{"compound": "B₄C (tetraboron carbide)", "space_group": "Cm, monoclinic", "system": "interstitial chlorine atom", "method": "r2SCAN", "remark": "this charge state isn't settled", "Bader charge of the Cl atom (defect charge +1) [e]": -0.96, "Bader charge of the Cl atom (defect charge -2) [e]": -0.87, "Bader charge of the Cl atom (defect charge -3) [e]": -0.92}